DFT results

r2SCAN gives the (100) face of spinel Lu$_{2}$MnSe$_{4}$ a γ$_{surf}$ of 0.57 J m⁻².

the RPA on formation and cohesion (on r²SCAN's orbitals) gives Zr2Ir6B in Fm-3m a cohesive energy in the random-phase approximation of 7.62 eV per atom.

r²SCAN+rVV10 gives ternary skutterudite Ge$_{3}$Ir$_{2}$S$_{3}$ a shear elastic modulus of 88 GPa and a Young's modulus of elasticity of 219 GPa.

r²SCAN+U gives mullite-type Bi$_{2}$Fe$_{4}$O$_{9}$ a computed band-gap energy of 2.60 eV. Measurements on Bi2Fe4O9 (Pbam) find a band gap of 2.1 eV (approximate value).

HSE06 gives NaLaTa$_{2}$O$_{7}$ in I$\bar{4}$m2 a computed band-gap energy of 3.85 eV.

r2SCAN gives stillwellite-type calcium borophosphate an E$_{form}$ of -2.87 eV per atom.

r2SCAN gives the (111) face of V$_{3}$B$_{2}$ in P4/mbm a γ$_{surf}$ of 3.81 J m⁻².

r2SCAN gives CaIrF$_{6}$ in R$\bar{3}$ an atomic volume of 14.9 Å³ per atom.

r2SCAN gives the (310) face of Cd$_{2}$Ge$_{2}$As$_{3}$N in C2 a γ$_{surf}$ of 0.63 J m⁻².

r²SCAN+rVV10 predicts that the (103) face of AcAgBi$_{2}$ in P4/nmm has a γ$_{surf}$ of 0.85 J m⁻².

r2SCAN predicts that LuRuGe$_{2}$ in Pbam has an E$_{form}$ of -0.68 eV per atom.

r2SCAN gives LiAgO$_{2}$ in P2$_{1}$/c an atomic volume of 11.2 Å³ per atom.

r²SCAN+DMFT at 600 K with a fixed double counting, paramagnetic gives hexagonal MnPtGa a paramagnetic DMFT band gap of 0.0 eV, a maximum instantaneous local moment along a single axis (DMFT) of 3.78 μB and a maximum single-axis long-lived local moment of the paramagnetic phase from DMFT of 3.64 μB.

r2SCAN gives the (112) face of FeNi$_{5}$P in P4/mmm a γ$_{surf}$ of 1.96 J m⁻².

r²SCAN+rVV10 gives MgIn$_{2}$Se$_{2}$S$_{2}$ in R$\bar{3}$m an atomic volume of 25.5 Å³ per atom.

a photovoltaic cell's simulation (drift-diffusion, with HSE06's gap and AMSET on r²SCAN's bands) gives PtGeTe in P2$_{1}$3 a photovoltaic efficiency η under lamplight of 0 %.